According to r²SCAN+rVV10, the (001) surface of HfTa2C3 (space group Immm) (19.2 Å film) has a calculated bandgap of 0.00 eV.

According to HSE06@PBE, the (111) surface of Li2O (space group Fm-3m) (5.3 Å film) has a CBM depth below vacuum of 0.96 eV.